At the r²SCAN with semicore states level, a Ga atom (bonded to 4 O at 1.81 to 1.88 Å) in amorphous 1:3:2 indium-gallium-zinc oxide (quenched sample no. 1, free of defects) (remark: such values missed their lab check; a learned potential made the glass) shows a ⁷¹Ga NMR quadrupolar coupling parameter C_Q of 12.7 MHz.
At the r²SCAN on r²SCAN+rVV10 geometries level, one NO molecule in Si4O5N2 with an amorphous structure (lowest-energy interstitial site of one cell, centre 2.69 Å from the nearest pristine host atom, shortest contact with the host N···O 2.72 Å) (remark: not checked against measurements; a learned potential made the glass; the search can miss sites where the gas takes an electron or reacts) shows a solution energy E_sol (gas-phase reference, negative = bound) of -0.01 eV.
According to LAK on r²SCAN geometries, an O atom (bonded to 1 In, 1 Ga and 1 Zn at 1.82 to 2.08 Å) (the lower in coupling of 2 such) in amorphous 2:1:1 indium-gallium-zinc oxide (quenched sample no. 2, free of defects) (remark: such values missed their lab check; a learned potential made the glass; the sign means little, as η is near 1) has a ¹⁷O NMR quadrupolar coupling parameter C_Q of -4.79 MHz.
At the r²SCAN-D4//ωB97X-D3(BJ) level, the gas-phase ion-pair dissociation e⁻ + SnHF → SnF⁺ + H⁻ + e⁻ (remark: not checked against measurements) shows a thermochemical onset at 0 K of 9.15 eV.
At the binary-encounter-Bethe (BEB) theory on Hartree-Fock orbitals with an ωB97M-V threshold level, gaseous Ta(iPr)F4 (name: tetrafluoro(isopropyl)tantalum) (remark: not checked against measurements; Hartree-Fock's electronic state may differ from DFT's) shows an electron-impact ionisation rate coefficient for Maxwellian electrons at kT = 2 eV of 1.1e-16 m³/s, an electron-impact ionisation rate coefficient for Maxwellian electrons at kT = 3 eV of 1.2e-15 m³/s, an electron-impact ionisation rate coefficient for Maxwellian electrons at kT = 5 eV of 1e-14 m³/s and an electron-impact ionisation rate coefficient for Maxwellian electrons at kT = 10 eV of 6.9e-14 m³/s.
According to r²SCAN+rVV10, the reaction Ru(dmbd)(CO)3 → Ru(dmbd)(CO)2* + CO* (Ru(dmbd)(CO)3 = tricarbonyl(2,3-dimethylbutadiene)ruthenium) at a full inhibitor layer of acetylacetone (enol) (bound by Hacac → C5H7O2* + ½ H2; 3.4 per nm²) on bare TiN(100) slab (supercell area of 1.78 nm²) (remark: not checked against measurements; from a constrained structure, not a true saddle) has an apparent activation energy relative to the separated reactants of 3.19 eV and a shift of the transition-state energy by the inhibitor, inhibited less uninhibited surface, each at its best site of 4.18 eV.
At the r²SCAN level, Si on Y's site next to a vacancy of Y in cubic Y2O3 in Ia-3 (charge -2, C1 symmetry, local vibrational mode: the 4th highest of 4, mainly a stretch of O-Si) (remark: its lab check passed, but had no case like this) shows an isotopic shift Δν in the harmonic approximation (³⁰Si relative to ²⁸Si at the Si atom of the defect) of -4.8 1/cm and a Δω_harm (¹⁶O → ¹⁸O at an O site 1.69 Å from the defect Si) of -21.4 1/cm.
At the PBE0-D3(BJ)//ωB97X-D3(BJ) level, the gas-phase ion-pair dissociation e⁻ + CH3CF2 → CH3CF⁺ + F⁻ + e⁻ (parent molecule: 1,1-difluoroethyl radical) (remark: not checked against measurements) shows a thermochemical onset at 0 K of 10.34 eV.